Calculated properties

At the DFT-HSE06 level, a Si dangling bond (backed by three O) with added F near the interface of nitrided SiO2 on Si0.75Ge0.25(110) strained to Si (within non-crystalline SiO2, 6.1 Å from interface no. 1) (remark: one site in one model; shallow levels aren't counted; a lower structure may be missing) shows a stable charge state for E_F from E_V to E_C in Si0.75Ge0.25 of 0.00 e.